Simulation summary

tetragonal AlTlPd2K (space group I4/mmm, No. 139), (001) facet by r²SCAN+rVV10 -> specific surface energy 0.15 J m⁻²
B2 OsTi by r2SCAN meta-GGA -> mass per unit volume 13.53 g/cc, decomposition energy ΔEd (compound minus competing phases) -279 meV atom⁻¹, cohesive energy Ec 7.17 eV per atom, DOS at EF 0.17 per eV per atom
rhombohedral YTlSe2 (space group R-3m, No. 166), H interstitial by r²SCAN+rVV10, against HSE06's band edges -> donor transition level below the conduction band minimum 1.47 eV, Hi acceptor level above the VBM 0.29 eV, depth of the deepest CTL from the closest band edge 0.29 eV
0.5 µm of AlGa2InAs4, doped to 1e15 cm⁻³ by GGA-PBEsol -> formation energy relative to the binaries 16.7 meV atom⁻¹
BaIrIn (space group P4/nmm), (001) surface by GGA-PBE -> work function 2.19 eV
tetragonal Sn2Pt6P (space group I4/mmm, No. 139) by r2SCAN meta-GGA -> mass per unit volume 15.62 g/cc, decomposition energy ΔEd (compound minus competing phases) 66 meV atom⁻¹, cohesive energy Ec 5.29 eV per atom, DOS at EF 0.24 per eV per atom
orthorhombic ZnCdPt4Cs2 (space group Pmma, No. 51) by GGA-PBE -> mass per unit volume 8.43 g/cc, decomposition energy ΔEd (compound minus competing phases) 23 meV atom⁻¹, cohesive energy Ec 3.43 eV per atom, DOS at EF 0.59 per eV per atom
tetragonal LiSiBO4 (space group I-4, No. 82) by r2SCAN meta-GGA -> mass per unit volume 2.77 g/cc, decomposition energy ΔEd (compound minus competing phases) -8 meV atom⁻¹, cohesive energy Ec 6.17 eV per atom